crystal  functional  remark  volume per cation [Å³]  excess energy over the monoclinic bulk crystal (space group P21/c) [meV per cation]
bulk tetragonal (P42/nmc) ZrO2  r2SCAN+rVV10  not checked against measurements  33.62  60.9